Calculated properties

GaVS2Se2 (Pm) by PBEsol → DOS within ~0.2 eV of E_F 0.491 states/eV per atom, spin polarization P close to the Fermi level 13.74 %, largest local magnetic moment (spin contribution) 0.371 Bohr magnetons
NbSi3C2Ge2 (P3m1, trigonal) by GFN1-xTB (tight binding) → DOS within ~0.2 eV of E_F 0.685 states/eV per atom
ordered CdSe0.75S0.25 (Pm-3m, cubic), +2% equibiaxial strain in (001), other strain components zero by WC (remark: doubtful) → DOS within ~0.2 eV of E_F 0.159 states/eV per atom
CoFeN2 (P-4m2), +2.4% biaxial strain in the (001) plane by PBE → DOS within ~0.2 eV of E_F 0.673 states/eV per atom, average electron speed at the Fermi level 3.283 10⁵ m/s, E(ε) − E(0) 9.403 meV per atom, half-trace of the in-plane stress tensor (compression negative) 6.172 GPa
Fe2IrAl (P4/mmm) by LDA → DOS within ~0.2 eV of E_F 1.414 states/eV per atom, average electron speed at the Fermi level 2.419 10⁵ m/s, spin polarization P close to the Fermi level -21.73 %, largest local magnetic moment (spin contribution) 0.648 Bohr magnetons
Mo2N (R-3m, rhombohedral) by PBEsol → DOS within ~0.2 eV of E_F 0.561 states/eV per atom, average electron speed at the Fermi level 4.150 10⁵ m/s
VSnS4 (P-3m1, trigonal) by LDA (remark: doubtful) → DOS within ~0.2 eV of E_F 0.343 states/eV per atom, spin polarization P close to the Fermi level 71.90 %
Fe4Co3Ni (Pmm2, orthorhombic), +2% isotropic strain within the (010) plane by WC → DOS within ~0.2 eV of E_F 1.112 states/eV per atom, spin polarization P close to the Fermi level -53.41 %, largest local magnetic moment (spin contribution) 2.560 Bohr magnetons
IrPd3Si4 (P4mm, tetragonal) by PBEsol → DOS within ~0.2 eV of E_F 0.206 states/eV per atom
Ag3Zn3Sn2 (Pmm2) by PBE+D3(BJ) (remark: doubtful) → DOS within ~0.2 eV of E_F 0.336 states/eV per atom
D03 Fe3Ga (Fm-3m) by MS2 → DOS within ~0.2 eV of E_F 0.954 states/eV per atom, average electron speed at the Fermi level 2.800 10⁵ m/s, spin polarization P close to the Fermi level -49.87 %, largest local magnetic moment (spin contribution) 2.279 Bohr magnetons [measured: ordered moment 1.5 μB (for Fe, 298 K, site A)]
T′-La2PdO4 (I4/mmm), at 2 GPa by LDA+U (remark: doubtful) → DOS within ~0.2 eV of E_F 0.375 states/eV per atom
CaB2CrO6 (R-3, rhombohedral) by PBE → DOS within ~0.2 eV of E_F 0.457 states/eV per atom, spin polarization P close to the Fermi level 100 %, largest local magnetic moment (spin contribution) 2.071 Bohr magnetons
NaAuO2 (P-3m1, trigonal) by PBEsol → DOS within ~0.2 eV of E_F 0.642 states/eV per atom, average electron speed at the Fermi level 2.078 10⁵ m/s
WTi3Si4 (Pm, monoclinic) by PBEsol → DOS within ~0.2 eV of E_F 0.565 states/eV per atom
Al2B2N3Sb (P3m1, trigonal) by RPBE → DOS within ~0.2 eV of E_F 0.197 states/eV per atom